Calculated properties

K2SrCd2O4(010) (C2/m), slab thickness = 7.4 Å | MACE-MPA-0 (machine-learned potential) | surface energy: 0.60 J/m2
Ti4N5 (I4/m) | r2SCAN | volume: 10.2 Å³/atom
Ti2WNb2C5 (R3m), Sn incorporated on the Nb sublattice (Sn_{Nb}) (site 2 of 2), 1 out of 8 | r2SCAN | substitution energy: 5.86 eV
ZrCl2I2 (P2/c), Se substituting for Cl, 1 in 12 | r²SCAN+rVV10 (remark: doubtful: it includes the strain energy of another functional's geometry) | substitution energy: 2.47 eV